Calculated properties

Ge(100)-p(2×2) (bare surface, buckled dimers), SiHCl3 adsorbed, 1.28 nm² cell, gas at 10 Pa | transition-state theory on HSE06-D3(BJ)//r²SCAN+rVV10 (remark: not checked against measurements) | log10 of the equilibrium fractional coverage by the intact molecule at 250 °C, ignoring reactions: -6.2